First-principles data

crystal  symmetry  system  method  remark  result
V₃Ti₅Si₈  Cmmm, orthorhombic  neutral vacancy on the Ti sublattice (v_Ti) (site 1 of 3), 32-atom host supercell  SCAN  -  density of states within about 0.4 eV of the Fermi level 0.626 states/eV per atom
Ag₂Au  Cm, monoclinic  neutral vacancy on the Au sublattice (V_Au) (site 2 of 4), 36-atom host supercell  LDA  doubtful  density of states within about 0.4 eV of the Fermi level 0.245 states/eV per atom
Ni₃PtTi₄Si₄  Pm, monoclinic  neutral vacancy on the Si sublattice (V_Si) (site 1 of 4), 24-atom host supercell  PBEsol  -  density of states within about 0.4 eV of the Fermi level 0.682 states/eV per atom
Sn₂Au₇Cs₄  R-3m, rhombohedral  Li incorporated on the Au sublattice (Li_Au) (6-fold site), substituted fraction x = 1/14  PBEsol  -  density of states within about 0.4 eV of the Fermi level 0.260 states/eV per atom
Pb2TiTaO6  P4/mmm  neutral Pb vacancy, 30-atom cell  PBE  -  density of states within about 0.4 eV of the Fermi level 0.154 states/eV per atom
ZrTiCN  R3m, rhombohedral  Hf incorporated on the Zr sublattice (Hf_Zr), substituted fraction x = 1/7  PBEsol  -  density of states within about 0.4 eV of the Fermi level 0.292 states/eV per atom
NiCdS₂  P3m1, trigonal  Ga incorporated on the Cd sublattice (Ga_Cd), 25% Ga substitution  PBE  doubtful: the average over energy may be far from the value at the Fermi level itself, and can even change the other way  density of states within about 0.4 eV of the Fermi level 0.678 states/eV per atom; spin polarisation near the Fermi level -41.38 %
Hf₂SSe₂Te  P3m1, trigonal  neutral S-on-Se antisite defect (S_Se) (site 1 of 2), 24-atom host supercell  PBE+D3(BJ)  doubtful  density of states within about 0.4 eV of the Fermi level 0.181 states/eV per atom
Ta2WMoP4  Cm  As substituting for P (next to 2 Mo and 4 Ta), 8.33% As  r2SCAN  -  density of states within about 0.4 eV of the Fermi level 0.399 states/eV per atom
AlCu₂Ni  P2/m, monoclinic  (010) biaxial strain ε_∥ = +3.6%, ordered-cell indexing  LDA  -  density of states within about 0.4 eV of the Fermi level 0.431 states/eV per atom
RuSi₂  Fm-3m, cubic  -  PBEsol  -  density of states within about 0.4 eV of the Fermi level 0.633 states/eV per atom
Zr₂CuSb₃  P-4m2, tetragonal  neutral vacancy on the Zr sublattice (V_Zr), 24-atom host supercell  PBE  -  density of states within about 0.4 eV of the Fermi level 0.543 states/eV per atom
AuLaBaSi₃  Amm2, orthorhombic  As incorporated on the Si sublattice (As_Si) (site 1 of 6), substituted fraction x = 1/12  PBE  -  density of states within about 0.4 eV of the Fermi level 0.474 states/eV per atom
VSe2  P-3m1  Cl substituting for Se, under +1.5% of biaxial strain in the (0001) plane, 1 in 16  r2SCAN  -  density of states within about 0.4 eV of the Fermi level 0.444 states/eV per atom; spin polarisation near the Fermi level -11.31 %; largest spin moment on one atom 1.422 μB
SiC  C2, monoclinic  neutral vacancy on the Si sublattice (V_Si) (site 2 of 3), 30-atom host supercell  PBEsol  -  density of states within about 0.4 eV of the Fermi level 0.134 states/eV per atom
In₂B₄N₃P₃  Cm, monoclinic  -  LDA  -  density of states within about 0.4 eV of the Fermi level 0.175 states/eV per atom
Hf2Au3In3  P-4m2  -  r2SCAN  -  density of states within about 0.4 eV of the Fermi level 0.533 states/eV per atom
α-ZrSi  Pnma  neutral Si vacancy, 32-atom cell  LDA  -  density of states within about 0.4 eV of the Fermi level 0.459 states/eV per atom
Nb₃TaO₈  Cmmm, orthorhombic  N incorporated on the O sublattice (N_O) (site 2 of 3), substituted fraction x = 1/16  PBE  -  density of states within about 0.4 eV of the Fermi level 0.452 states/eV per atom
NbTa₆C₇  Immm, orthorhombic  Hf incorporated on the Ta sublattice (Hf_Ta) (site 3 of 3), 16.7% Hf substitution  rev-vdW-DF2  -  density of states within about 0.4 eV of the Fermi level 0.308 states/eV per atom
AlGa3As4  Pm-3m  -  r2SCAN  doubtful  density of states within about 0.4 eV of the Fermi level 0.445 states/eV per atom
Mo₂WTa₃  Amm2, orthorhombic  Ag incorporated on the Mo sublattice (Ag_Mo) (14-fold site), 12.5% Ag substitution  PBEsol  -  density of states within about 0.4 eV of the Fermi level 0.742 states/eV per atom
TaTiSi₄  Amm2, orthorhombic  neutral vacancy on the Si sublattice (V_Si) (site 2 of 4), 30-atom host supercell  rev-vdW-DF2  -  density of states within about 0.4 eV of the Fermi level 0.317 states/eV per atom
Al₄ZrBaGe₄  P2/m, monoclinic  In incorporated on the Ge sublattice (In_Ge) (4-fold site), 12.5% In substitution  PBEsol  -  density of states within about 0.4 eV of the Fermi level 0.389 states/eV per atom